| Crystal | Space group | Method | Result |
|---|---|---|---|
| Sc2Rh6P | Fm-3m | r2SCAN meta-GGA | width of the spectral range with hyperbolic behavior 0.00 eV; chroma in the L*a*b* color space 8; L* value 82; color coordinate a* -2; b* (yellowness/blueness) 8; lowest of the three principal plasma energies 4.30 eV |
| SrCa(TeO3)2 | P21/m | r2SCAN meta-GGA | electronic dielectric permittivity εel (r2SCAN meta-GGA) 3.60 |
| YCoNiP2 | I-4m2 | r2SCAN meta-GGA | mass density 6.43 g/cc; E_hull (compound itself excluded from the hull) 27 meV/atom; energy of cohesion 5.09 eV per atom; DOS at EF 0.36 per eV per atom |
| Li4AgH3 | P3m1 | r²SCAN, for the best-conducting or the mean polarisation | threshold energy for interband transitions to give ε″ = 1 (most conductive or averaged polarisation) 0.50 eV; lowest plasmon energy for the electric field along the most conductive direction or averaged over directions 2.72 eV |
| ZrTaC2 | R-3m | linear response in r²SCAN | electron-phonon coupling constant λ 0.59 |
| Li2MgPd | Fm-3m | r²SCAN, from the optical spectrum | intraband plasma frequency 6.78 eV |
| MgNiO2 | Fd-3m | r²SCAN+U | volume per atom 9.2 Å³ per atom |
| LiSr2CuAs2 | P-6m2 | r²SCAN+rVV10 | maximum eigenvalue of the hole effective-mass tensor 1.22 m0; splitting between the top two valence bands at the VBM 0.00 eV; limited density-of-states mass mde for electrons 1.66 m0 |
| SiB2N3 | Imm2 | r²SCAN, static, by perturbation theory | static Kurtz–Perry coefficient dKP 8.60 pm/V; zero-frequency NLO coefficient d for co-polarized fields, maximized over direction 12.80 pm/V |
| Ca2Pb | P6_3/mmc | r²SCAN with spin-orbit coupling | electronic band gap (r2SCAN meta-GGA, SOC included) 0.00 eV |
| Hf3ON2 | R-3m | r2SCAN meta-GGA | ΔEf -2.11 eV per atom |
| TlBiO2 | P2 | r²SCAN with spin-orbit coupling | valence-band-edge spin splitting calculated with r²SCAN 8 meV; CBM spin splitting (r2SCAN) 283 meV; valley splitting at the valence band maximum (r2SCAN) 8 meV |